Simulation summary

compound; space group; theory; result
Al2Se3 (aluminium selenide); Imm2; r2SCAN; conduction-band effective mass 0.37 m_e
In3GaSb4; I-42m; PET-OMat-S (machine-learned potential); bulk modulus K 37 GPa